First-principles data

the gas-phase addition Mo((CH3)3CN)2Cl2 + H2O → Mo((CH3)3CNH)((CH3)3CN)(OH)Cl2 was studied in transition-state theory with Eckart tunneling on r2SCAN-D4//ωB97X-D3(BJ) (remark: not checked against measurements; may be far slower at low pressure), where its log10 rate constant (cm3 molecule-1 s-1, 100 °C, high-P limit) equals -18.9, its log10 rate constant (cm3 molecule-1 s-1, 200 °C, high-P limit) equals -18.0, its log10 rate constant (cm3 molecule-1 s-1, 300 °C, high-P limit) equals -17.3 and its log10 rate constant (cm3 molecule-1 s-1, 400 °C, high-P limit) equals -16.8.
the gas-phase protolysis Pt(MeCp)(CH3)3 + CH3C(O)OH → Pt(CH3C(O)O)(CH3)3 + MeCpH (MeCpH: 1-methylcyclopentadiene) was studied in transition-state theory with Eckart tunneling on ωB97M-V//ωB97X-D3(BJ) (remark: this method missed its lab check on rates; part of the path wasn't followed, so the barrier may be higher), where its log10 rate constant (cm3 molecule-1 s-1, 100 °C, high-P limit) equals -25.9, its log10 rate constant (cm3 molecule-1 s-1, 200 °C, high-P limit) equals -23.8, its log10 rate constant (cm3 molecule-1 s-1, 300 °C, high-P limit) equals -22.4 and its log10 rate constant (cm3 molecule-1 s-1, 400 °C, high-P limit) equals -21.3.
the gas-phase ligand exchange ReF6 + AlH(CH3)2 → ReHF5 + Al(CH3)2F was studied in transition-state theory with Eckart tunneling on PBE0-D3(BJ)//ωB97X-D3(BJ) (remark: not checked against measurements; overstated, as the saddle lies below the reactants; strong spin-orbit coupling is left out), where its log10 rate constant (cm3 molecule-1 s-1, 100 °C, high-P limit) equals -14.2, its log10 rate constant (cm3 molecule-1 s-1, 200 °C, high-P limit) equals -14.3, its log10 rate constant (cm3 molecule-1 s-1, 300 °C, high-P limit) equals -14.4 and its log10 rate constant (cm3 molecule-1 s-1, 400 °C, high-P limit) equals -14.4.
the gas-phase protolysis Ti(CH3O)2Br2 + CH3OH → Ti(CH3O)3Br + HBr was studied in transition-state theory with Eckart tunneling on r2SCAN-D4//ωB97X-D3(BJ) (remark: the same calculation in ωB97M-V missed its lab check on rates), where its log10 rate constant (cm3 molecule-1 s-1, 100 °C, high-P limit) equals -14.1, its log10 rate constant (cm3 molecule-1 s-1, 200 °C, high-P limit) equals -14.2, its log10 rate constant (cm3 molecule-1 s-1, 300 °C, high-P limit) equals -14.3 and its log10 rate constant (cm3 molecule-1 s-1, 400 °C, high-P limit) equals -14.4.